{"formula": "the aqueous conversion of [Fe(C6H15NO3)(H2O)5]³⁺ (octahedral, sextet, ligand bound by 1 alcohol O, protonated at alcohol O ×2 and amine N) to [Fe(C6H16NO3)(OH)(H2O)4]³⁺ (octahedral, sextet, ligand bound by 1 alcohol OH, protonated at alcohol O ×2, amine N and coordinated alcohol O)", "case": "balanced by liquid water; ligand, in any protonation state: triethanolamine", "xc": "PBE0-D3(BJ)/SMD//B3LYP-D4 with no outer waters", "remark": "not checked against measurements", "standard ΔG at 25 °C [kJ/mol]": 19.3}
{"formula": "Ir(111) (clean surface)", "case": "C atom (bonded to 3 H and C; one of 4 alike) of intact adsorbed Zr(NEtMe)4, surface coverage 0.63 nm⁻²", "xc": "PBEsol ΔSCF on r2SCAN+rVV10 geometries", "remark": "its lab check passed, but had no case like this; a charge-transfer final state, so the main line may lie higher", "BE(C 1s) relative to the Fermi edge with single-line experimental calibration [eV]": 284.59}
{"formula": "Ru2Al3", "sg": "No. 139", "case": "boron interstitial migration, slowest direction, parallel to [001]", "xc": "RPBE + harmonic transition-state theory on rescaled r2SCAN geometries and vibrations", "remark": "not checked against measurements", "log10 diffusivity (m²/s, T = 100 °C)": -32.1, "log10 diffusivity (m²/s, T = 400 °C)": -20.2, "log10 diffusivity (m²/s, T = 800 °C)": -14.7, "activation energy for diffusion from the Arrhenius slope at 400 °C [eV]": 1.98, "log₁₀ of the diffusivity prefactor in m²/s at 400 °C": -5.5}
{"formula": "F added to a regular Si-Si bond near the interface of SiO2 on unstrained Si0.25Ge0.75(001)", "case": "0.7 Å from interface 2 on the Si0.25Ge0.75 side", "xc": "DFT-HSE06", "remark": "one site in one model; the passivant doesn't stay bonded at the defect; the defect moves or rebonds away from this site; this method missed its lab check", "thermodynamic charge-state transition energy (+1/-1) from the valence band top of Si0.25Ge0.75 [eV]": 0.14}
{"formula": "monoclinic hafnia", "case": "tin–tin defect pair (Sn_Hf–Sn_Hf), charge +1, spin 1/2, about C1 symmetry, nucleus: Hf with 7 O at 2.04 to 2.24 Å, 2.24 Å from the atom with the most spin", "xc": "DFT-HSE06", "remark": "the isotropic part lacks core polarization", "¹⁷⁷Hf HFC principal value Aii (lowest in magnitude) [MHz]": -13.4, "¹⁷⁷Hf A-tensor eigenvalue of intermediate magnitude [MHz]": -14.2, "principal component of A(¹⁷⁷Hf) with the largest absolute value [MHz]": -15.9}
{"formula": "dinickel silicide", "sg": "No. 62", "case": "Cl at a vacancy trap on the Ni sublattice, energetically preferred Ni site, 8 Ni in the coordination shell of Cl, a single Si transferred to the Ni sublattice from its normal position", "xc": "DFT-r2SCAN", "lowest of the three local vibrational mode energies of Cl (host atoms fixed) [meV]": 18, "second-lowest of the three local vibrational mode energies of Cl (host atoms fixed) [meV]": 25, "vibrational quantum hν of Cl in a rigid host (stiffest of three modes) [meV]": 37}
{"formula": "oxygen interstitial defect in a-In-Zn-O, In/Zn = 1/2", "case": "at a site where it rests at charge 0 as a peroxide ion, with O bonded to Zn at 1.97 Å, Zn at 2.08 Å, and O bonded to In at 2.13 Å, In at 2.23 Å, Zn at 2.42 Å", "xc": "DD-PBE0", "remark": "a learned potential made the glass; not checked against measurements, and a related check on crystals missed; a single hole may be bound too weakly; one site in one model; includes a lasting rearrangement of the glass", "transition level ε(−1/−2) measured down from the CBM [eV]": 1.23, "transition level ε(−1/−2) measured from the VBM [eV]": 1.50}
{"formula": "tungsten carbide", "sg": "No. 187", "case": "vacancy-mediated gallium diffusion, replacing tungsten, with a tungsten-site vacancy as its partner", "xc": "RPBE on r2SCAN geometries", "remark": "not checked against measurements; activation energies built on it missed their lab check", "migration barrier within the (001) plane [eV]": 3.17, "Em (3D), upper bound [eV]": 4.02, "maximum saddle-point energy of the dopant-moving jumps, with the lowest dopant–vacancy pair as zero [eV]": 0.75}
{"formula": "fluorinated α-Al2O3(1-102) with 8.2 terminal F and 8.2 bridging F per nm²", "case": "recoil ejection of O from the surface, oxygen at a depth of 2.41 Å from the slab's highest atom, attached through 4 O–Al bonds, recoiling perpendicularly outward, 0 K, 1.22 nm² cell", "xc": "RPBE on r2SCAN geometries", "remark": "not checked against measurements", "single-point removal energy of neutral O with no geometry optimization [eV]": 9.41}
{"formula": "an α-In2Se3-type monolayer of AlInSSe2 (Se-Al-S-In-Se from the bottom)", "case": "the polar form is the one with its fourfold metal below, uniform polarization reversal at fixed lattice, starting with the fourfold metal below and sixfold above, s is the path length over all atoms", "xc": "r2SCAN+rVV10", "remark": "not checked against measurements", "energy change from the starting configuration at s = 0.33 Å [meV per 5-atom cell]": 11.1, "energy change from the starting configuration at s = 0.66 Å [meV per 5-atom cell]": 40.0, "energy change from the starting configuration at s = 0.99 Å [meV per 5-atom cell]": 82.2, "energy change from the starting configuration at s = 1.33 Å [meV per 5-atom cell]": 135.0, "energy change from the starting configuration at s = 1.75 Å [meV per 5-atom cell]": 216.2, "energy change from the starting configuration at s = 2.1 Å [meV per 5-atom cell]": 287.7}
{"formula": "(0001) face of beta-Si3N4 carrying 6.0 NH2 sites and 6.0 NH sites per nm²", "case": "band of the antisymmetric Si-N stretch of NH bonded to two Si (mixed with the bend of CH bonded to two C and Ru; one mode per cell) at the reacting site after the step Ru(chd)(CO)3 → Ru(chd)(CO)2* + CO (chd = 1,3-cyclohexadiene), A_cell = 1.5 nm²", "xc": "DFT-PBEsol", "remark": "the product may have lower forms", "mean length of the bonds involved in the stretch [Å]": 1.716}
{"formula": "protolysis of Sb(N(CH3)2)3 by CH3OH in the gas phase, giving Sb(N(CH3)2)2(CH3O) and HN(CH3)2", "xc": "r2SCAN-D4//ωB97X-D3(BJ)", "H(products) − H(reactants) at 298 K [kJ/mol]": -35.4}
{"formula": "amorphous InGaZnO_x (In/Ga/Zn molar ratio 3/2/1)", "case": "O atom (neighbours Zn at 1.99 Å (which has 4 O), In at 2.07 Å (6 O), In at 2.11 Å (6 O), In at 2.61 Å (5 O); 2.44 Å from the defect) at interstitial H (charge -1; as H on metal; nearest metals In at 1.8 Å, In at 1.9 Å, Zn at 3.0 Å, In at 3.2 Å and Ga at 3.2 Å)", "xc": "r2SCAN ΔSCF", "remark": "not checked against measurements; a learned potential made the glass; usually not the lowest form at this charge; includes a lasting rearrangement of the glass; without the cell's charged background, about 0.2 eV higher per unit of positive charge", "ΔBE(O 1s) relative to the O mean in the defect-free film [eV]": -0.20}
{"formula": "gas-phase silylation Mo((CH3)3CN)2Cl2 + SiH4 → Mo((CH3)3CN)2(SiH3)Cl + HCl", "xc": "transition-state theory with Eckart tunneling on PBE0-D3(BJ)//ωB97X-D3(BJ)", "remark": "not checked against measurements", "log10 k at 100 °C (high-pressure limit, k in cm³ molecule⁻¹ s⁻¹)": -29.8, "log10 k at 200 °C (high-pressure limit, k in cm³ molecule⁻¹ s⁻¹)": -26.3, "log10 k at 300 °C (high-pressure limit, k in cm³ molecule⁻¹ s⁻¹)": -24.0, "log10 k at 400 °C (high-pressure limit, k in cm³ molecule⁻¹ s⁻¹)": -22.3}
{"formula": "amorphous In-Zn-O with In:Zn = 1:1", "case": "H atom (of a hydroxyl; nearest O at 1.007 and 1.62 Å; its O has In at 2.12 Å (which has 6 O), In at 2.18 Å (6 O)) at interstitial H (charge -1; as a hydroxyl; nearest metals In at 2.5 Å, In at 2.7 Å, In at 2.8 Å, In at 2.8 Å and In at 3.1 Å)", "xc": "HSE06 on r2SCAN geometries", "remark": "such values missed their lab check, which had only other elements; a learned potential made the glass; it may ionize in a larger cell; metals trap two of the electrons, and in HSE06 such forms are almost never as stable as charge +1", "C_Q(²H) [MHz]": 0.178, "asymmetry parameter η of the electric field gradient tensor": 0.09}
{"formula": "zinc-blende boron arsenide", "case": "carbon–arsenic defect pair (C_As–As_B), charge -1, C3v symmetry, local vibrational mode: the 2nd highest of 4, mostly of atoms other than the defect's C, 2-fold degenerate, in a phonon gap", "xc": "DFT-r2SCAN", "remark": "its lab check passed, but had no case like this; the cell may be too small; may depend on the cell's size and k-points", "wave number within the harmonic approximation [1/cm]": 575}